Simulation summary

According to DFT-r2SCAN, CdTe (001) contacted by TiB has an interfacial energy of 1.33 J m-2. According to r²SCAN+rVV10, CaZrO3 (010) on a WC (10-10) substrate (remark: an idealized interface; this method failed its lab check) has an inverse interface capacitance 1/Ci (ions frozen) of 0.2 m²/F and an excess equivalent oxide thickness Δteq at fixed ionic positions of 0.1 Å. According to r²SCAN+rVV10, ZrN (100) on a Pt2B (10-10) substrate has a work of separation of 2.60 J m-2, a d_min (film–substrate) of 1.50 Å and a contact potential difference Φ(ZrN) − Φ(Pt2B) of -3.26 eV. According to r²SCAN+rVV10, Fe (110) on a LuNbO4 (22-1) substrate has a d_min (film–substrate) of 1.98 Å and an interface dipole of 0.26 eV. At the r²SCAN+rVV10 level, La2O2S (0001) on a GeF2 (101) substrate shows a work of separation of 0.57 J m-2, a d_min (film–substrate) of 1.86 Å and an interface dipole of -0.50 eV. At the r²SCAN with HSE06 band edges level, GaN (10-10) contacted by YRh2 (remark: this method failed its lab check) shows an electron injection barrier of 1.44 eV and a hole injection barrier of 1.71 eV. At the r²SCAN+rVV10 with HSE06 band edges level, I4/mmm La2O2Te(103) on Fm-3m Rb2O(111) shows a valence-band edge of La2O2Te above that of Rb2O of -0.31 eV and a conduction-band edge of La2O2Te above that of Rb2O of -0.44 eV. According to r²SCAN+rVV10, Bi2O2Se (112) on an Ag4SiO4 (111) substrate has a work of separation of 1.03 J m-2, a d_min (film–substrate) of 2.19 Å and an interface dipole of -1.01 eV.